Simulation summary

## Ca₄SrBaP₂Sb₂ (I4mm)
PBE0-1/3 results
enthalpy of mixing ΔH_mix from the P4mm end members BaCa₂PSb and SrCa₂PSb: 4.759 meV atom⁻¹